Simulation summary

## an isolated pair of neutral As and Rh atoms, lowest electronic state found, spin-unrestricted
scalar-relativistic r²SCAN results
net number of unpaired electrons at 0.3 Å: 4
net number of unpaired electrons at 0.35 Å: 0.00
net number of unpaired electrons at 0.4 Å: 0.00
net number of unpaired electrons at 0.45 Å: 0.00
net number of unpaired electrons at 0.5 Å: 2
net number of unpaired electrons at 0.6 Å: 2

## an isolated pair of neutral Pd and Re atoms, lowest electronic state found, spin-unrestricted
scalar-relativistic PBE0 results
remark: unlike r2SCAN's
net number of unpaired electrons at 0.4 Å: 3
net number of unpaired electrons at 1.1 Å: 3
net number of unpaired electrons at 1.6 Å: 1

## isolated F⁰–La⁰ atom pair, lowest-lying state found, unrestricted orbitals
scalar-relativistic r²SCAN results
remark: the basis may hold a barely bound electron too tightly
net number of unpaired electrons at 0.35 Å: 0.00

## isolated Ca⁰–Cs⁰ atom pair, lowest-lying state found, unrestricted orbitals
scalar-relativistic LDA results
remark: unlike r2SCAN's
net number of unpaired electrons at 0.3 Å: 3
net number of unpaired electrons at 1 Å: 1
net number of unpaired electrons at 1.4 Å: 1

## isolated Ga⁰–Ga⁰ atom pair, lowest-lying state found, unrestricted orbitals
scalar-relativistic r²SCAN results
net number of unpaired electrons at 0.6 Å: 0.00
net number of unpaired electrons at 0.7 Å: 0.00
net number of unpaired electrons at 0.8 Å: 0.00
net number of unpaired electrons at 0.9 Å: 2
net number of unpaired electrons at 1 Å: 2
net number of unpaired electrons at 1.1 Å: 2

## an isolated pair of neutral Ba and Hg atoms, lowest electronic state found, spin-unrestricted
scalar-relativistic r²SCAN results
net number of unpaired electrons at 2.6 Å: 2
net number of unpaired electrons at 2.8 Å: 2
net number of unpaired electrons at 3 Å: 2

## an isolated pair of neutral Rb and Sb atoms, lowest electronic state found, spin-unrestricted
scalar-relativistic LDA results
remark: unlike r2SCAN's
net number of unpaired electrons at 2.4 Å: 0.00

## isolated Sb⁰–Ta⁰ atom pair, lowest-lying state found, unrestricted orbitals
scalar-relativistic MP2 results
remark: unlike r2SCAN's
net number of unpaired electrons at 1.1 Å: 0.00
net number of unpaired electrons at 1.8 Å: 0.00
net number of unpaired electrons at 2 Å: 0.00
net number of unpaired electrons at 2.2 Å: 0.00
net number of unpaired electrons at 2.4 Å: 0.00

## isolated Na⁰–Ar⁰ atom pair, lowest-lying state found, unrestricted orbitals
scalar-relativistic r²SCAN results
net number of unpaired electrons at 3 Å: 1
net number of unpaired electrons at 3.25 Å: 1

## isolated Zr⁰–Ru⁰ atom pair, lowest-lying state found, unrestricted orbitals
scalar-relativistic CCSD(T) results
remark: unlike r2SCAN's
net number of unpaired electrons at 0.5 Å: 0.00
net number of unpaired electrons at 0.7 Å: 0.00

## an isolated pair of neutral He and Cs atoms, lowest electronic state found, spin-unrestricted
scalar-relativistic r²SCAN results
net number of unpaired electrons at 2.8 Å: 1
net number of unpaired electrons at 3 Å: 1
net number of unpaired electrons at 3.25 Å: 1
net number of unpaired electrons at 3.5 Å: 1

## an isolated pair of neutral Cl and Zn atoms, lowest electronic state found, spin-unrestricted
scalar-relativistic Hartree-Fock results
remark: unlike r2SCAN's
net number of unpaired electrons at 0.35 Å: 3